1. TiTa$_{2}$CN$_{2}$ in P$\bar{6}$m2, #187: GGA-PBE net magnetization 0.1 μB per atom
2. TiSiO$_{4}$ in Cmmm, #65, (001)-plane biaxial strain: -0.5%: rigid-ion Morse (force field) mean atomic volume 9 Å³/atom
3. Ga2Al2PAs3 in P-4m2, +0.5% biaxial strain in the (001) plane: GFN1-xTB (tight binding) mean atomic volume 23 Å³/atom
4. GaAl$_{2}$PAs$_{2}$ in I$\bar{4}$m2, #119: PBE+D3 harmonic average of the effective mass of holes over crystal directions 0.216 mₑ
5. Hf2ZrC3 in I4/mmm: r2SCAN meta-GGA (remark: doubtful: it includes the strain energy of another functional's geometry) heat of formation -1.1 eV per atom
6. FeNiS$_{4}$ in P2/m, #10, under uniaxial strain of -1% in the [100] direction: GGA-PBE density of states within about 0.2 eV of the Fermi energy 0.566 states/eV per atom
7. CePtSi$_{2}$ in Cmcm, #63, (100)-plane biaxial strain: +0.5%: GGA-PBE longest Si–neighbour distance in the first coordination sphere 2.449 angstrom, out-of-plane strain ε$_{⊥}$ for the (100) orientation -0.455 %
8. Al$_{3}$PSb$_{2}$ in I$\bar{4}$m2, #119: PET-MAD-S 1.6 (machine-learned potential) heat of formation -0.4 eV per atom